## amorphous SiO2 with 4.1×10¹⁴ OH/cm², reaction O-[C6H15Si]* + HfCp(NMe2)3 → O-Hf(C5H5)(NMe2)2* + [C6H15Si]NMe2 (HfCp(NMe2)3 = (cyclopentadienyl)tris(dimethylamido)hafnium) at a full inhibitor layer of butyl(dimethylamino)dimethylsilane (bound by SiMe2(nBu)(NMe2) + H* → SiC6H15* + C2H7N; 2.1 per nm²), less one molecule per cell,, lateral cell area: 1.45 nm²
HSE06-D3(BJ)//r2SCAN+rVV10 results
remark: not checked against measurements; one patch of a glass that a learned potential made; the slab has a lower form
reaction energy with the products still adsorbed, referenced to the separated reactants: -0.05 eV

## CH3C(CH2)O(ads) → CH3CO(ads) + CH2(ads) on Cu(111)
optB88-vdW//rev-vdW-DF2 results
remark: not checked against measurements
reaction energy E_rxn, non-interacting separate adsorbates: 1.56 eV

## reaction Mo(N(CH3)2)3(NH2)* → Mo(N(CH3)2)2(NH2)* + N(CH3)2* on Mo/N-terminated β-Mo2N(001)
r2SCAN+rVV10//rev-vdW-DF2 results
remark: this method puts whole depositions too far uphill
reaction energy E_rxn, non-interacting separate adsorbates: -0.10 eV

## reaction SiOH* → OH* + Si* on Mo/Si-terminated tetragonal MoSi2(110)
rev-vdW-DF2 results
remark: not checked against measurements
reaction energy E_rxn, non-interacting separate adsorbates: -0.03 eV

## the reaction Co(CH3)Cl* → CoCl* + CH3* on Co(0001)
rev-vdW-DF2 results
remark: this method puts whole depositions too far uphill
reaction energy E_rxn, non-interacting separate adsorbates: -0.01 eV

## WHCl4(ads) → WCl4(ads) + H(ads) on the W(110) surface
r2SCAN+rVV10//rev-vdW-DF2 results
remark: this method puts whole depositions too far uphill
reaction energy E_rxn, non-interacting separate adsorbates: -0.43 eV

## MoCl4* + Al* → MoCl3* + AlCl* on Mo(110)
r2SCAN+rVV10//rev-vdW-DF2 results
remark: this method puts whole depositions too far uphill
reaction energy E_rxn, non-interacting separate adsorbates: 0.60 eV

## hydrogen-covered 4H-SiC(0001), reaction SiH2(g) + H* → SiH3* (insertion in a surface bond) at a surface Si atom, 0.98 nm² slab cell
r2SCAN+rVV10 results
remark: not checked against measurements; a structure isn't fully relaxed
E(product) − E(separated reactants): -0.98 eV

## CH2NH2(ads) → CH2(ads) + NH2(ads) on Rh(111)
optB88-vdW//rev-vdW-DF2 results
remark: not checked against measurements
reaction energy E_rxn, non-interacting separate adsorbates: 0.16 eV

## H-covered InN(0001)-(2×2) surface with N adatoms, reaction H* + H* → H2(g) (recombinative desorption) at an adatom and the nearest rest atom (N-H and In-H), 1.30 nm² slab cell
HSE06-D3(BJ)//r2SCAN+rVV10 results
remark: not checked against measurements
pre-desorption reaction energy (to adsorbed products): 2.72 eV

## bare Ru(0001), reaction RuO4 → RuO3* + O* at a full inhibitor layer of butyl(dimethylamino)dimethylsilane (bound by SiMe2(nBu)(NMe2) → SiC8H20N* + ½ H2; 1.9 per nm²), less one molecule per cell,, 1.57 nm² cell
rev-vdW-DF2//r2SCAN+rVV10 results
remark: not checked against measurements; its electronic state is in doubt
reaction energy with the products still adsorbed, referenced to the separated reactants: -4.74 eV

## the reaction Al(CH3)2ClF* → Al(CH3)ClF* + CH3* on Al-terminated γ-TiAl(110)
r2SCAN+rVV10//rev-vdW-DF2 results
remark: this method puts whole depositions too far uphill; the slab's lower magnetic state isn't used
reaction energy E_rxn, non-interacting separate adsorbates: -0.02 eV

## bare tetragonal SrTiO3(001), SrO-ended, etch step PF3(g) → F (on 3 Sr and 1 Ti) + PF2 (on 1 O and 2 Sr) (PF3 breaking its P-F bond), 1.21 nm² cell
ωB97M-V//r2SCAN+rVV10 results
remark: not checked against measurements
energy of the product relative to the separated reactants: -3.09 eV

## the reaction cyclo[CH2CH2CH2CH2CH2]* → cyclo[CH2CH2CH2CH2CH]* + H* on Si-terminated C54-TiSi2(111)
rev-vdW-DF2 results
remark: not checked against measurements
reaction energy E_rxn, non-interacting separate adsorbates: 0.07 eV

## RhSi(011) surface reaction SiCl3OC(CH3)(CHC(CH3)(O)) → SiCl2OC(CH3)(CHC(CH3)(O)) + Cl (all species adsorbed, Si termination, MnP prototype, axes b < a < c)
optB88-vdW//rev-vdW-DF2 results
remark: not checked against measurements; a lower, chelated state may have been missed
reaction energy E_rxn, non-interacting separate adsorbates: -1.26 eV

## reaction Al(N(CH3)2)3Cl* → Al(N(CH3)2)2Cl* + N(CH3)2* on Al-terminated θ-CuAl2(001)
optB88-vdW//rev-vdW-DF2 results
remark: this method puts whole depositions too far uphill
reaction energy E_rxn, non-interacting separate adsorbates: -0.04 eV